Computed values

The etch step (*Si)2(*SiH)SiH + NF2(g) → (*Si)2(*SiH)Si• + NHF2(g) (NF2• taking H) on Si(100)-(2×1), with one H on each dimer atom (1.18 nm² cell) was studied in HSE06-D3(BJ)//r²SCAN+rVV10 with a CCSD(T) cluster correction (remark: not checked against measurements), where its E_ads = E(surface + reactant) − E(surface) − E(reactant) equals -0.10 eV, its energy of the separated products relative to the separated reactants equals 0.13 eV, its reaction energy ΔEr (free reactants to adsorbed products, desorption excluded) equals -0.01 eV and its desorption energy E_des of the volatile product equals 0.14 eV. The ligand transfer F* + Hhfac → hfac* + HF, which hands hfac to a top Si atom (originally bonded to 3 O and 1 F) on α-cristobalite SiO2(101) with 4.9 F per nm² (1.63 nm² cell) was studied in r²SCAN+rVV10 (remark: not checked against measurements), where its E_ads of the reactant prior to reaction (more negative = stronger binding) equals -0.54 eV, its net reaction energy including product desorption, relative to the separated reactants equals 0.84 eV, its energy of the adsorbed products relative to the separated reactants, before desorption equals 0.64 eV, its ΔE_des of the gaseous product equals 0.20 eV and its reaction energy with the surface in its lowest-energy configuration found, separated reactants to separated products equals 0.64 eV.